{"formula": "HfV4Se10", "sg": "P-3m1", "xc": "r2SCAN+rVV10", "mean density of states in a window of roughly ±0.4 eV centred on E_F [states/eV per atom]": 0.542, "degree of spin polarisation around E_F [%]": 77.96, "largest local magnetic moment (spin contribution) [Bohr magnetons]": 1.376}
{"formula": "IrRh5Co4", "sg": "Cmmm", "xc": "DFT-PBEsol", "remark": "not the ground state", "mean density of states in a window of roughly ±0.4 eV centred on E_F [states/eV per atom]": 1.492, "degree of spin polarisation around E_F [%]": -1.89, "Hill shear modulus [GPa]": 154.8, "Young's modulus E in the Hill approximation [GPa]": 387.6, "max. Γ phonon freq. (computed cell) [cm^-1]": 263.5, "largest local magnetic moment (spin contribution) [Bohr magnetons]": 1.245}
{"formula": "MnFe2Al3", "sg": "Cmmm", "xc": "AM05", "mean density of states in a window of roughly ±0.4 eV centred on E_F [states/eV per atom]": 0.738, "largest local magnetic moment (spin contribution) [Bohr magnetons]": 2.528}
{"formula": "FeRh3AlGa", "sg": "I4/mmm", "xc": "DFT (LDA)", "mean density of states in a window of roughly ±0.4 eV centred on E_F [states/eV per atom]": 0.569, "degree of spin polarisation around E_F [%]": -48.10, "largest local magnetic moment (spin contribution) [Bohr magnetons]": 2.992}
{"formula": "ordered Ta0.5Nb0.5Ga", "sg": "Pm", "xc": "DFT-r2SCAN", "mean density of states in a window of roughly ±0.4 eV centred on E_F [states/eV per atom]": 0.264, "max. Γ phonon freq. (computed cell) [cm^-1]": 307.5, "energy of mixing ΔE_mix (reference states: NbGa and TaGa, both in space group Cmcm) [meV per atom]": -1.896}
{"formula": "half-Heusler MgPtSb", "sg": "F-43m", "xc": "LAK", "mean density of states in a window of roughly ±0.4 eV centred on E_F [states/eV per atom]": 0.410}
{"formula": "TaNb2N3", "sg": "P4/mmm", "xc": "DFT-HSE06", "mean density of states in a window of roughly ±0.4 eV centred on E_F [states/eV per atom]": 0.519}
{"formula": "TaAlB", "sg": "Cmcm", "xc": "DFT-r2SCAN", "mean density of states in a window of roughly ±0.4 eV centred on E_F [states/eV per atom]": 0.322}
{"formula": "MnFeAl4", "sg": "P4/mmm", "xc": "DFT-r2SCAN", "mean density of states in a window of roughly ±0.4 eV centred on E_F [states/eV per atom]": 0.283, "degree of spin polarisation around E_F [%]": -42.20, "largest local magnetic moment (spin contribution) [Bohr magnetons]": 2.952}
{"formula": "Zr4Ta3TiGe4", "sg": "I-42m", "xc": "DFT-PBEsol", "mean density of states in a window of roughly ±0.4 eV centred on E_F [states/eV per atom]": 0.530, "Hill shear modulus [GPa]": 70.92, "Young's modulus E in the Hill approximation [GPa]": 185.1, "elastic stiffness c11 [GPa]": 344.4, "elastic stiffness c12 [GPa]": 38.66, "elastic stiffness c13 [GPa]": 83.24}
{"formula": "Ba2CuO2Se", "sg": "P4/mmm", "xc": "DFT-HSE06", "remark": "doubtful", "mean density of states in a window of roughly ±0.4 eV centred on E_F [states/eV per atom]": 0.264}
{"formula": "Ti2NiAl8", "sg": "P4/mmm", "case": "on the lattice of Zr2NiAl8", "xc": "r2SCAN+SOC", "mean density of states in a window of roughly ±0.4 eV centred on E_F [states/eV per atom]": 0.476}